SrBi2Cu2O4Te2 in I4/mmm; r²SCAN+rVV10; minimum bismuth–oxygen bond distance d_min: 2.18 Å; minimum strontium–oxygen bond distance d_min: 2.55 Å; minimum copper–tellurium bond distance d_min: 2.59 Å
La4Ni3Cu in Pmm2; r2SCAN meta-GGA; reflectance at a wavelength of 450 nm: 54 %; reflectance at a wavelength of 550 nm: 57 %; reflectance at a wavelength of 633 nm: 58 %; reflectance at a wavelength of 650 nm: 58 %
Ba2TeI2 in P-3m1; r²SCAN+rVV10; me* in the ab plane: 0.49 mₑ; effective mass of electrons along the crystallographic c axis: 0.63 mₑ
BaPbSiS4 in P21/m; r²SCAN+rVV10; electric field gradient (EFG) Vzz at silicon nuclei: 0.80 ×10²¹ V/m²; asymmetry parameter η of the Si EFG tensor: 0.43
MoMnAl2 in P4mm; r2SCAN meta-GGA; electric field gradient (EFG) Vzz at molybdenum nuclei: 3.75 ×10²¹ V/m²; asymmetry parameter η of the Mo EFG tensor: 0.00; magnitude of CQ(Mo): 1.99 MHz; maximum molybdenum nuclear quadrupole resonance (NQR) frequency: 0.598 MHz; electric field gradient (EFG) Vzz at manganese nuclei: -2.60 ×10²¹ V/m²; asymmetry parameter η of the Mn EFG tensor: 0.00
Ba2SbO5 in Pnma; r2SCAN meta-GGA; V/N: 15.8 Å³/atom
spherocobaltite (cobalt(II) carbonate); r²SCAN+U; effective hole mass parallel to the ab plane: 2.4 mₑ; hole eff. mass (c direction): 5.5 mₑ
TiNbTe4 in C2/m; r²SCAN+rVV10; ε1 at 633 nm: 4.2; imaginary part of the relative permittivity at 633 nm: 7.0
Ca2ZrIr4Ge3 in P-4m2; r2SCAN meta-GGA; bulk elastic modulus: 142 GPa
PuCoC2 in Amm2; r2SCAN meta-GGA; size of the spin moment per plutonium atom with spin-orbit interaction included: 4.22 Bohr magnetons
ordered Pd3Ga0.5Al0.5 in Cmmm; r2SCAN meta-GGA; magnitude of CQ(Al): 8.25 MHz; maximum aluminum nuclear quadrupole resonance (NQR) frequency: 2.43 MHz
Ca3AgZn3 in C2/m; r2SCAN meta-GGA; absorptive part of the interband relative permittivity at 3 eV: 3.5; absorptive part of the interband relative permittivity at 5 eV: 3.3
Pd3VS4 in P-43m; r2SCAN meta-GGA; plasma frequency ωp: 2.62 eV; r.m.s. Fermi speed: 2.05 ×10⁵ m/s; ρ0 × λ: 18.2 ×10⁻¹⁶ Ω m²
LaNiCu in C2/m; r2SCAN meta-GGA; minimum nickel–copper bond distance d_min: 2.47 Å; minimum lanthanum–nickel bond distance d_min: 2.87 Å
Ba7Pt3 in P63mc; r2SCAN meta-GGA; total DOS at the Fermi energy calculated with SOC: 0.67 per eV per atom
SnSbF6 in Fm-3m; r2SCAN meta-GGA; Sn 5s orbital occupancy per atom: 1.2; occupied Sn 5s band center relative to the Fermi level: -4.90 eV; Sn 5p orbital occupancy per atom: 0.7; occupied Sn 5p band center relative to the Fermi level: -6.99 eV; Sb 5s orbital occupancy per atom: 1.8; occupied Sb 5s band center relative to the Fermi level: -7.45 eV
ZrMnNi6 in P4/mmm; r2SCAN meta-GGA; lightness (L*): 82; CIELAB a* (+ red, − green): -1; yellowness (b*): 2; metric chroma C*ab: 2
C6H8FeN8O2S2 in C2/c; r²SCAN+rVV10; 46 component of the elastic stiffness tensor in Voigt notation: -3.0 GPa
LaB2C2 in I4/mcm; r2SCAN meta-GGA; hyperbolic window width: 0.32 eV; avg. Im ε_inter for λ from 800 to 2500 nm: 1.0
CdIn2I2Br2 in C2/m; r²SCAN+rVV10; electron effective mass me* along the b direction: 0.41 mₑ; effective mass mn* for electrons 14° away from the a axis: 0.57 mₑ; electron effective mass at 14° from c*: 1.0 mₑ
CaLaCuFeO6 in Pc; r²SCAN+U; formation energy from the elements: -2.23 eV/atom
K4V2S7 in C2/m; HSE06 hybrid DFT; calculated band gap Eg: 1.82 eV
C10H9NO6Zn in P-1; r²SCAN+rVV10; 11 component of the elastic stiffness tensor in Voigt notation: 48.4 GPa; 12 component of the elastic stiffness tensor in Voigt notation: 20.3 GPa; 13 component of the elastic stiffness tensor in Voigt notation: 22.4 GPa; 22 component of the elastic stiffness tensor in Voigt notation: 28.9 GPa; 23 component of the elastic stiffness tensor in Voigt notation: 27.1 GPa; 33 component of the elastic stiffness tensor in Voigt notation: 75.1 GPa
C5H3Ag2N3O5 in P21/c; r²SCAN+rVV10; mean Bader charge on silver atoms: 0.70 e; mean Bader charge on carbon atoms: 0.80 e; mean Bader charge on oxygen atoms: -0.83 e; mean Bader charge on nitrogen atoms: -0.55 e; mean Bader charge on hydrogen atoms: 0.14 e